β-Si<sub>3</sub>N<sub>4</sub>(0001) with a mixed termination of 6.0 NH<sub>2</sub> nm⁻² and 6.0 NH nm⁻², etch step (*N)2(*NH)Si(CH3) + HF(g) → (*N)2SiF(CH3)···*NH2 (HF adding across the Si-N back bond (to *NH)), simulation box with 1.50 nm² in-plane area by r2SCAN+rVV10 => length of the new Si-F bond in the product 1.79 Å, length of the new N-H bond in the product 1.04 Å
polar orthorhombic (Pca21) HfO2 with Al on 6.25% of the cation sites and compensating vacancies on 1.56% of the O sites, clamped to the polar phase's (111) plane at 0% biaxial strain, in its own lowest orientation, one quasi-random Hf30Al2O63 cell by r2SCAN+rVV10 (remark: not checked against measurements) => energy relative to the polar Pca21 film 0.0 meV per formula unit
gas-phase reaction N2H4 → NHNH + H2 by RPBE//PBE0-D3(BJ) (remark: not checked against measurements) => reaction enthalpy at 298 K 87.5 kJ/mol
reaction B<sub>2</sub>Br<sub>4</sub>(g) + e⁻ → BBr<sub>2</sub>⁺(g) + BBr<sub>2</sub>⁻(g) + e⁻, parent molecule: diboron tetrabromide by B2GP-PLYP-D3(BJ)//ωB97X-D3(BJ) (remark: not checked against measurements) => thermochemical threshold energy at 0 K 9.88 eV
TiSi(210) surface reaction CH<sub>3</sub>NH<sub>2</sub>* → CH<sub>2</sub>NH<sub>2</sub>* + H* (Si-terminated slab, cell edges b < c < a) by optB88-vdW//rev-vdW-DF2 (remark: not checked against measurements) => reaction energy (each species adsorbed separately) 0.68 eV
monoclinic (P21/c) ZrO2 with Ti on 25% of the cation sites, stress-free, one quasi-random Zr24Ti8O64 cell by DFT-r2SCAN (remark: not checked against measurements) => mean optical permittivity 5.24
clean MgO(100) slab, Cl atom (bonded to Zr, and to Mg of the surface; one of 4 alike) of intact adsorbed ZrCl4, at a coverage of 0.71/nm² by r2SCAN ΔSCF on r2SCAN+rVV10 geometries (remark: not checked against measurements; a bond of the surface opens) => core-level Cl 2p3/2 binding-energy shift (relative to Cl bonded to Zr in gaseous ZrCl4) -2.56 eV, initial-state part of the Cl 2p3/2 shift (relative to Cl bonded to Zr in gaseous ZrCl4) -1.67 eV, final-state (screening) part of the Cl 2p3/2 shift (relative to Cl bonded to Zr in gaseous ZrCl4) -0.89 eV
Σ29(520)[001] symmetric tilt GB in fcc Rh by DFT-r2SCAN => radius of the largest interstitial hole, to the nearest nucleus 2.16 Å
intermediate for Sn-O bond breaking in aqueous HBr etching of SnO<sub>2</sub> (cluster model Sn(OH)<sub>3</sub>-OSn(OH)<sub>3</sub>), 3 further explicit waters, etchant at 1 mol/L, its parts already together, a path on which the metal first binds the new group; at this point: with the bond whole and a new group other than water on the metal by B3LYP-D4/C-PCM => Sn-O distance (bond to the leaving group) 2.125 Å, Sn-Br distance (new bond) 2.599 Å, angle between the new bond and the bond to the leaving group 90 degrees
aqueous reaction between the OH⁻ anion and Si(OH)<sub>3</sub>-CH<sub>2</sub>SiH<sub>3</sub> (a cluster analogue of SiC or SiCO) that breaks the Si–C linkage, 3 additional explicit water molecules, 1 M etchant, associative mechanism by ωB97M-V/SMD//B3LYP-D4 (remark: this method missed its lab check) => Gibbs energy of the reactant complex relative to the separated reactants (25 °C) -6.7 kJ/mol, Gibbs energy of the first transition state relative to the separated reactants (Si-O forms, 25 °C) 44.8 kJ/mol, Gibbs energy of the intermediate relative to the separated reactants (adduct, 25 °C) 29.0 kJ/mol, Gibbs energy of the second transition state relative to the separated reactants (Si-C breaks and H transfer, 25 °C) 89.8 kJ/mol, Gibbs energy of the product complex relative to the separated reactants (25 °C) -92.7 kJ/mol
the reaction SiClCH3* → SiCH3* + Cl* on Si-terminated tetragonal WSi2(112) by optB88-vdW//rev-vdW-DF2 (remark: the same calculation in rev-vdW-DF2 missed its lab check) => activation barrier from the adsorbed reactant 0.33 eV
pair of neutral B and Si atoms in vacuum, lowest electronic state identified by scalar-relativistic r2SCAN => highest occupied orbital energy (0.3 Å apart) -7.36 eV, highest occupied orbital energy (0.35 Å apart) -7.32 eV, highest occupied orbital energy (0.4 Å apart) -7.40 eV, highest occupied orbital energy (0.45 Å apart) -7.55 eV, highest occupied orbital energy (0.5 Å apart) -7.76 eV, highest occupied orbital energy (0.6 Å apart) -7.53 eV